Simulation summary

SiH$_{4}$(a) → SiH$_{3}$(a) + H(a) on the Mo(110) surface with a preadsorbed fluorine density of 7.1 atoms/nm², in-plane cell area 1.12 nm² by optB88-vdW//rev-vdW-DF2 (remark: the same calculation in rev-vdW-DF2 missed its lab check on clean surfaces' barriers; the layer rearranges into a higher form than its reference, and a lower one may exist; an adsorbed state may be short-lived) -> activation barrier for the back reaction starting from separately adsorbed products 0.23 eV
AlF$_{3}$/α-AlF$_{3}$(01$\bar{1}$2) with one AlF$_{3}$ unit added, ligand transfer F* + SiCl4 → Cl* + SiFCl3, which hands Cl to the added Al atom (originally bonded to 5 F; already with 2 Cl in place of as many F), surface area of 1.92 nm² per cell by transition-state theory on ωB97M-V//r2SCAN+rVV10 (remark: r2SCAN+rVV10 missed its lab check on barriers; a higher saddle may lie on the way; the barrier may be largely the molecule's release from another site; the products lie above the transition state) -> log10 r (r in s⁻¹ per free site) from the gas phase at 1 Torr, 150 °C -0.4, log10 r (r in s⁻¹ per free site) from the gas phase at 1 Torr, 250 °C -0.1, log10 r (r in s⁻¹ per free site) from the gas phase at 1 Torr, 350 °C 0.1, log10 of the rate coefficient in s⁻¹ for crossing the activation barrier from the adsorbed state, 150 °C 3.7, log10 of the rate coefficient in s⁻¹ for crossing the activation barrier from the adsorbed state, 250 °C 5.4, log10 of the rate coefficient in s⁻¹ for crossing the activation barrier from the adsorbed state, 350 °C 6.5
an isolated pair of neutral Ca and Pd atoms, lowest electronic state found, head-on collision, by centre-of-mass energy by scalar-relativistic PBE0 (remark: not checked against measurements) -> closest-approach distance at 1000 eV 0.586 Å, closest-approach distance at 3000 eV 0.4003 Å
YPdTl (No. 189), after r2SCAN structural relaxation by r2SCAN + SOC + Boltzmann transport with a constant mean free path (remark: not checked against measurements) -> three-axis-averaged transverse orbital Δρ/ρ(0) at Bℓ = 100 T nm (ℓ the mean free path) 2.8 %, three-axis-averaged transverse orbital Δρ/ρ(0) at Bℓ = 1000 T nm (ℓ the mean free path) 65 %, orbital Δρ$_{∥}$/ρ$_{0}$ averaged over three axes at Bℓ = 100 T·nm 1.0 %, orbital Δρ$_{∥}$/ρ$_{0}$ averaged over three axes at Bℓ = 1000 T·nm 18 %
low-density non-crystalline InGaZnO$_{4}$ (mass density 4.75 g/cm³), In atom (neighbours O at 2.10, 2.11, 2.15, 2.17 and 2.29 Å; nearest metal Zn at 3.02 Å; 2.97 Å from the defect) at interstitial H (charge +1; as a hydroxyl; nearest metals Ga at 2.5 Å, In at 2.8 Å, In at 2.9 Å, In at 3.0 Å and In at 3.0 Å) by r2SCAN (remark: such values missed their lab check, which had only other elements; a learned potential made the glass; includes a lasting rearrangement of the glass) -> C_Q(¹¹⁵In) 289 MHz, quadrupolar asymmetry 0.36
the gas-phase dissociation RuCl2(OH) → RuCl2 + OH by CCSD(T)//ωB97X-D3(BJ) (remark: not checked against measurements; a ground state's spin is unsure) -> bond dissociation energy D_0 2.45 eV
a-InGaZnO (In:Ga:Zn = 5:1:3), In atom (bonded to 5 O and 1 H; to 5 O without the defect; 2.42 Å from the defect) at interstitial H (charge -1; as H on metal; nearest metals In at 1.8 Å, In at 2.3 Å, In at 2.4 Å, Zn at 2.7 Å and In at 3.4 Å) by HSE06 on r2SCAN geometries (remark: such values missed their lab check, which had only other elements; a learned potential made the glass; usually not the lowest form at this charge; includes a lasting rearrangement of the glass) -> C_Q(¹¹⁵In) 379 MHz
bare Ru(0001), reaction [C5H6O2]H* + HfCp(NMe2)3 → [C5H6O2]Hf(C5H5)(NMe2)2* + HNMe2 (HfCp(NMe2)3 = (cyclopentadienyl)tris(dimethylamido)hafnium) at a full inhibitor layer of acetylacetone (enol) (bound by Hacac → C5H7O2* + ½ H2; 2.5 per nm²), 1.57 nm² cell, gas at 10 Pa by transition-state theory on rev-vdW-DF2//r2SCAN+rVV10 (remark: not checked against measurements; with estimated vibrations) -> Arrhenius activation energy referenced to the adsorbed state at 250 °C 0.61 eV, common logarithm of the forward reaction rate coefficient (per second, from the adsorbed state) at 250 °C 2.5, log10 of the reverse rate constant in s⁻¹ at 250 °C 6.6, log10 of the reactive sticking probability at 250 °C -9.4
pair of neutral F and Ga atoms in vacuum, lowest-energy state found, with respect to the isolated atoms by scalar-relativistic PBE0 (remark: not checked against measurements) -> energy relative to the separated atoms at R = 1 Å 35.37 eV, energy relative to the separated atoms at R = 1.1 Å 17.58 eV, energy relative to the separated atoms at R = 1.2 Å 7.038 eV, energy relative to the separated atoms at R = 1.3 Å 0.909 eV, energy relative to the separated atoms at R = 1.4 Å -2.574 eV, energy relative to the separated atoms at R = 1.5 Å -4.476 eV
Si(100)-(2×1), with one OH and one H on each dimer, and every OH on the same side of the row, band of the antisymmetric Mo-O stretch of O bonded to Mo (one mode per cell) at the reacting site after the step O-H* + MoO2Cl2 → O-MoO2Cl* + HCl, 1.2 nm² cell by rev-vdW-DF2 (remark: the product may have lower forms) -> ω$_{harm}$ 949 1/cm
a free-standing (011) film of 6 cation layers cut from polar orthorhombic (Pca21) ZrO2, polar axis c, with 1 × (F⁻ added on the positive face and O replaced by F on the negative face) per 38 Å² cell by r2SCAN+rVV10 (remark: the same calculation in HSE06 missed its lab check; the k-mesh can miss a band edge) -> ionization energy (IE) from the bulk VBM at the face with positive polarization charge 8.46 eV, depth of the bulk valence band maximum below the vacuum level of the negative polar face 6.60 eV
CO adsorbed on Ni-terminated δ-Ni2Si(100) (axes b < a < c) by detailed balance with unit sticking on rev-vdW-DF2 (remark: this method missed its lab check on binding energies) -> desorption rate constant at 200 °C, log10(k/s⁻¹) -3.3, desorption rate constant at 300 °C, log10(k/s⁻¹) 0.0, desorption rate constant at 400 °C, log10(k/s⁻¹) 2.2
CCCHCHCHCHCHCO on Cu(111) by rev-vdW-DF2 -> closest C(ads)–Cu(surf) contact 1.90 Å, closest O(ads)–Cu(surf) contact 2.06 Å, longest C-C bond length in the adsorbate 1.44 Å, d_C–O of the adsorbed species 1.27 Å
β-silicon nitride, B-for-Si substitution complexed with a B-for-Si substitution, charge -1, spin 1/2, about Cs symmetry, nucleus: B with 4 N at 1.59 to 1.71 Å, part of the defect, 1.71 Å from the atom with the most spin by HSE06 (remark: in a test radical the isotropic part was over 25% off the all-electron value) -> smallest-magnitude principal value of the ¹¹B hyperfine tensor -14.3 MHz, principal ¹¹B hyperfine coupling constant with the second-largest absolute value -19.6 MHz, largest-magnitude principal value of A(¹¹B) -20.6 MHz, core spin-polarisation contribution to the ¹¹B Fermi contact term 1.91 MHz
aqueous-phase ligand exchange [Mn(HO$_{2}$)(H$_{2}$O)$_{5}$]²⁺ + HO$_{2}$⁻ → [Mn(HO$_{2}$)$_{2}$(H$_{2}$O)$_{4}$]⁺ + H$_{2}$O, ligand, in any protonation state: peroxide by ωB97M-V/SMD//B3LYP-D4 with no outer waters (remark: this method missed its lab check; the method's mean absolute error on like measurements is 8.1 log units; spin-contaminated) -> decadic logarithm of the complexation constant at 25 °C 18.3, standard reaction free energy ΔG° at 25 °C -104.4 kJ/mol
Hf–O bond cleavage in Hf(OH)$_{3}$-OHf(OH)$_{3}$ (a cluster model of HfO$_{2}$) by OH⁻ in aqueous solution, 1 M etchant, +4 explicit H2O, hydrolytic cleavage by ωB97M-V/SMD//B3LYP-D4 (remark: this method missed its lab check; the change with temperature is unreliable; the metal has fewer neighbors than in many solids, so may react far more easily than its film; the metal may hold too few waters; ωB97M-V's barriers on metals are below measured ones; forms with a further bridge, which can be much lower, were left out) -> ΔG‡(80 °C, largest rise from reactants or any earlier minimum) 56.6 kJ/mol, log₁₀(k$_{TST}$/s⁻¹) per bond (80 °C, [etchant] = 1 M) 4.5